First-principles data

When C1 In1 Mn1 Mo1 [P-3m1] is calculated with r2SCAN, the plasma energy is 3.67 eV, the RMS Fermi velocity is 4.85 ×10⁵ m/s, the resistivity–mean free path product (ρλ) is 18.5 ×10⁻¹⁶ Ω m², the lowest plasma frequency ωp is 1.72 eV, the Drude plasma energy (maximum over directions) is 4.33 eV and the ρ × λ (best axis) is 13.3 ×10⁻¹⁶ Ω m². When As2 Fe1 U1 [P4/nmm] is calculated with r2SCAN, the plasma energy is 2.08 eV, the RMS Fermi velocity is 3.81 ×10⁵ m/s, the resistivity–mean free path product (ρλ) is 50.5 ×10⁻¹⁶ Ω m², the lowest plasma frequency ωp is 0.56 eV, the Drude plasma energy (maximum over directions) is 2.52 eV and the ρ × λ (best axis) is 34.8 ×10⁻¹⁶ Ω m². We ran r2SCAN on Ag2 Au2 Ca7 [Imm2] and found that its plasma energy is 3.21 eV, its RMS Fermi velocity is 4.11 ×10⁵ m/s, its resistivity–mean free path product (ρλ) is 21.5 ×10⁻¹⁶ Ω m², its lowest plasma frequency ωp is 2.98 eV, its Drude plasma energy (maximum over directions) is 3.41 eV and its ρ × λ (best axis) is 19.8 ×10⁻¹⁶ Ω m². When Ca3 Mg1 Sn1 [Cmcm] is calculated with r2SCAN, the plasma energy is 2.88 eV, the RMS Fermi velocity is 4.66 ×10⁵ m/s, the resistivity–mean free path product (ρλ) is 28.9 ×10⁻¹⁶ Ω m², the lowest plasma frequency ωp is 1.97 eV, the Drude plasma energy (maximum over directions) is 3.33 eV and the ρ × λ (best axis) is 21.6 ×10⁻¹⁶ Ω m². When Ag4 Mg1 Sn3 Sr2 [P-4m2] is calculated with r2SCAN, the plasma energy is 4.43 eV, the RMS Fermi velocity is 6.58 ×10⁵ m/s, the resistivity–mean free path product (ρλ) is 17.9 ×10⁻¹⁶ Ω m², the lowest plasma frequency ωp is 4.09 eV, the Drude plasma energy (maximum over directions) is 4.59 eV and the ρ × λ (best axis) is 16.4 ×10⁻¹⁶ Ω m². We ran r2SCAN on CaPd2GaSi [P4/nmm] and found that its plasma energy is 5.55 eV, its RMS Fermi velocity is 6.40 ×10⁵ m/s, its resistivity–mean free path product (ρλ) is 10.7 ×10⁻¹⁶ Ω m², its lowest plasma frequency ωp is 4.90 eV, its Drude plasma energy (maximum over directions) is 5.85 eV and its ρ × λ (best axis) is 9.18 ×10⁻¹⁶ Ω m². We ran r²SCAN+U on Cr1 O4 Ti1 [P2_1/c] and found that its plasma energy is 0.59 eV, its RMS Fermi velocity is 1.53 ×10⁵ m/s, its resistivity–mean free path product (ρλ) is 242 ×10⁻¹⁶ Ω m², its lowest plasma frequency ωp is 0.34 eV, its Drude plasma energy (maximum over directions) is 0.79 eV and its ρ × λ (best axis) is 149 ×10⁻¹⁶ Ω m². We ran r2SCAN on Al1 Au2 Cd1 Li4 [P-4m2] and found that its plasma energy is 6.38 eV, its RMS Fermi velocity is 8.92 ×10⁵ m/s, its resistivity–mean free path product (ρλ) is 11.2 ×10⁻¹⁶ Ω m², its lowest plasma frequency ωp is 5.95 eV, its Drude plasma energy (maximum over directions) is 6.58 eV and its ρ × λ (best axis) is 10.4 ×10⁻¹⁶ Ω m². When Cu3 Ga4 La2 Zn1 [P-4m2] is calculated with r2SCAN, the plasma energy is 4.82 eV, the RMS Fermi velocity is 5.87 ×10⁵ m/s, the resistivity–mean free path product (ρλ) is 13.1 ×10⁻¹⁶ Ω m², the lowest plasma frequency ωp is 4.08 eV, the Drude plasma energy (maximum over directions) is 5.15 eV and the ρ × λ (best axis) is 11.6 ×10⁻¹⁶ Ω m². When Ga1 Zr2 [P-62m] is calculated with r2SCAN, the plasma energy is 1.72 eV, the RMS Fermi velocity is 1.89 ×10⁵ m/s, the resistivity–mean free path product (ρλ) is 34.6 ×10⁻¹⁶ Ω m², the lowest plasma frequency ωp is 1.33 eV, the Drude plasma energy (maximum over directions) is 2.30 eV and the ρ × λ (best axis) is 22.3 ×10⁻¹⁶ Ω m². When Ti2NbRh2Al5 [P4/mbm] is calculated with r2SCAN, the plasma energy is 1.91 eV, the RMS Fermi velocity is 2.91 ×10⁵ m/s, the resistivity–mean free path product (ρλ) is 41.6 ×10⁻¹⁶ Ω m², the lowest plasma frequency ωp is 1.84 eV, the Drude plasma energy (maximum over directions) is 1.95 eV and the ρ × λ (best axis) is 39.0 ×10⁻¹⁶ Ω m². We ran r2SCAN on Al2 N1 Nb3 [P4_132] and found that its plasma energy is 1.84 eV, its RMS Fermi velocity is 2.39 ×10⁵ m/s and its resistivity–mean free path product (ρλ) is 38.0 ×10⁻¹⁶ Ω m². When La4RuSe2S [P2/m] is calculated with r²SCAN+rVV10, the plasma energy is 2.61 eV, the RMS Fermi velocity is 3.15 ×10⁵ m/s, the resistivity–mean free path product (ρλ) is 24.5 ×10⁻¹⁶ Ω m², the lowest plasma frequency ωp is 2.04 eV, the Drude plasma energy (maximum over directions) is 3.09 eV and the ρ × λ (best axis) is 18.1 ×10⁻¹⁶ Ω m². When Mo1 Ta5 [P2/m] is calculated with r2SCAN, the plasma energy is 5.92 eV, the RMS Fermi velocity is 4.84 ×10⁵ m/s, the resistivity–mean free path product (ρλ) is 7.36 ×10⁻¹⁶ Ω m², the lowest plasma frequency ωp is 5.86 eV, the Drude plasma energy (maximum over directions) is 6.03 eV and the ρ × λ (best axis) is 7.20 ×10⁻¹⁶ Ω m². We ran r2SCAN on In3 Pt2 [P-3m1] and found that its plasma energy is 5.38 eV, its RMS Fermi velocity is 10.5 ×10⁵ m/s, its resistivity–mean free path product (ρλ) is 18.6 ×10⁻¹⁶ Ω m², its lowest plasma frequency ωp is 4.17 eV, its Drude plasma energy (maximum over directions) is 5.89 eV and its ρ × λ (best axis) is 15.8 ×10⁻¹⁶ Ω m². When Al2 Sc3 Zn7 [R-3m] is calculated with r2SCAN, the plasma energy is 3.11 eV, the RMS Fermi velocity is 3.10 ×10⁵ m/s, the resistivity–mean free path product (ρλ) is 17.2 ×10⁻¹⁶ Ω m², the lowest plasma frequency ωp is 3.05 eV, the Drude plasma energy (maximum over directions) is 3.23 eV and the ρ × λ (best axis) is 16.1 ×10⁻¹⁶ Ω m².